First-principles data

| Crystal | Symmetry | System | Theory | Result |
|---|---|---|---|---|
| B2 RuAl | - | -0.8% (110) biaxial strain | hybrid DFT (HSE06) | density of states within about 0.2 eV of the Fermi level 0.617 states/eV per atom; mean Fermi velocity 6.822 10⁵ m/s; energy relative to the unstrained cell 2.368 meV/atom; mean in-plane stress, positive in tension -3.690 GPa |
| FePd$_{2}$PtNi$_{4}$ | Pmmm, no. 47 | - | r²SCAN+rVV10 | density of states within about 0.2 eV of the Fermi level 0.943 states/eV per atom; spin polarisation near the Fermi level -68.81 %; largest spin moment on one atom 3.316 μB |